DFT results

Compound & Space group & Theory & Result \\
\hline
BaGa₂O₄ & No. 40 & r²SCAN & mean phonon frequency ⟨ω⟩ for Ba atoms 94 1/cm; mean phonon frequency ⟨ω⟩ for Ga atoms 255 1/cm; mean phonon frequency ⟨ω⟩ for O atoms 429 1/cm \\
Heusler YAu₂In & - & r²SCAN & mean phonon frequency ⟨ω⟩ for Y atoms 139 1/cm; mean phonon frequency ⟨ω⟩ for Au atoms 57 1/cm; mean phonon frequency ⟨ω⟩ for In atoms 97 1/cm \\